DFT results

* SrLaCuSi3 (Fmmm): DFT (r2SCAN) formation energy -0.65 eV/atom
* Y3Ni8Ir (R-3m): DFT (r2SCAN) formation energy -0.42 eV/atom
* half-Heusler DyNiSb: DFT (r2SCAN) formation energy -1.02 eV/atom
* Tl<sub>3</sub>PmAc<sub>2</sub>S<sub>6</sub> (C2/m): r2SCAN+rVV10 formation energy -1.71 eV/atom